At the rev-vdW-DF2 level, the reaction Mo((CH3)3CN)2Cl2(g) + 2 HCHO(g) → Mo(s) + 3/2 CH3C(CH2)CH3(g) + 2 HCN(g) + 2 CO(g) + 3 H2(g) + 2 HCl(g) (remark: this method missed its lab check, putting depositions too far uphill) shows a reaction energy from total electronic energies of 6.86 eV, a reaction free energy at 200 °C with each gas at 1 bar of 0.75 eV, a reaction free energy at 300 °C with each gas at 1 bar of -0.31 eV and a reaction free energy at 400 °C with each gas at 1 bar of -1.38 eV.
According to r2SCAN+rVV10//rev-vdW-DF2, the reaction Ru(cymene)(tmm)(g) + 7 N2H4(g) → Ru(s) + 14 HCN(g) + 17 H2(g) (cymene: p-cymene, tmm: trimethylenemethane) (remark: this method missed its lab check, putting depositions too far uphill) has a reaction energy from total electronic energies of 19.78 eV, a reaction free energy at 200 °C with each gas at 1 bar of -0.25 eV, a reaction free energy at 300 °C with each gas at 1 bar of -3.46 eV and a reaction free energy at 400 °C with each gas at 1 bar of -6.72 eV.